{"formula": "Ag2CdSiSSe3", "sg": "Cm, monoclinic", "xc": "HSE12", "average volume per atom [Å^3/atom]": 25}